| crystal | space group | system | functional | result |
|---|---|---|---|---|
| tetragonal TiWO5 | I4mm | at 20 GPa | GGA-PBE | unit cell dimension a 5.156 Å; c-axis lattice parameter 7.757 Å; ρ 5.021 g/cc; mean nearest-neighbour distance 1.803 Å; first-shell O bond distance (max.) 1.842 Å; dilatation ΔV/V -17.14 % |
| monoclinic Ir2Ni6GeSi7 | Pm | - | SevenNet-l3i5 (machine-learned potential) | modulus of rigidity (Hill average) 50.59 GPa; VRH Young's modulus 138.7 GPa; Voigt-Reuss-Hill Poisson ratio ν_VRH 0.371; longitudinal sound speed in the polycrystalline material 5.536 km/s; polycrystalline transverse sound velocity 2.509 km/s; θD from the mean sound velocity 358.3 K |
| monoclinic CdSnGe2O7 | C2 | (001)-plane biaxial strain: -1.6% | r²SCAN | unit cell dimension a 6.802 Å; b-axis length 8.531 Å; c-axis lattice parameter 4.936 Å; ρ 5.778 g/cc; mean nearest-neighbour distance 1.814 Å; shortest center-to-vertex distance in the Sn coordination polyhedron 2.037 Å |
| orthorhombic ordered Mg0.5Zn0.5F2 | Cmmm | - | PET-MAD-S 1.6 (machine-learned potential) | lowest zone-center optical phonon frequency (negative if imaginary) 79.87 cm⁻¹ |